With ωB97X-D3(BJ), we obtain for gaseous MgCp2(OH2)⁺ (doublet, cation of: aquabis(cyclopentadienyl)magnesium) a highest Hirshfeld spin population on one cyclopentadienyl ligand of 0.82 and a Hirshfeld spin population on the aqua ligand of 0.01.